compound; symmetry; case; functional; remark; magnetic moment [μB/atom]
PdNi₄; -; (110) slab, approx. thickness: 9 Å, orientation: {100} (parent cubic basis); HSE06 hybrid DFT; doubtful: the run may have ended in a false, metastable or unconverged electronic or spin state; 0.81
NaMoIn₂F₆; P4/mmm, #123; -; N12; -; 0.30
Sr₂MnReSi₂; P-4m2, #115; -; HSE06 hybrid DFT; -; 0.54
Cs₂ReFBr₅(100) slab; I4mm, #107; 3.7 Å thick film; r²SCAN+D3(BJ); not the ground state; 0.33
Gd₂O₂Te(101) slab; I4/mmm, #139; 3.7 Å thick film; DFT (PBEsol); -; 2.80
Fe6PtPdNi2; P4mm; (110) surface, 5.6 Å film; r2SCAN meta-GGA; -; 2.06
NiCu(001) slab; I4₁/amd, #141; 12.2 Å thick film; r2SCAN meta-GGA; -; 0.29
TaMnGe; P-62m, #189; -; r2SCAN meta-GGA; -; 0.99
Cs₂MnCl₆(110) slab; Fm-3m, #225; 3.6 Å thick film; r2SCAN meta-GGA; -; 0.33
TiPdIn(10-10) slab; P-62m, #189; 17.6 Å thick film; DFT (PBEsol); -; 0.11
Rb₄IrO₄(100) slab; I4/m, #87; 12.2 Å thick film; r²SCAN+D3(BJ)-ATM; not the ground state; 0.33
NpS2; P4/nmm; (001) surface, 14.9 Å film; HISS; -; 1.29
BaVSn₂F₈(010) slab; P-1, #2; 11.0 Å thick film; HSE06 hybrid DFT; -; 0.25
CoNi2Cu; P4/mmm; -; HSE06 hybrid DFT; doubtful: the cells may be in different spin or electronic states, so their differences needn't come from the stated change; 0.85
MnFe₂Ni(11-20) slab; P3m1, #156; 7.3 Å thick film; r²SCAN+rVV10; -; 2.62
Fe₃Co₂Ni₂; R3m, #160; -; r2SCAN meta-GGA; -; 1.92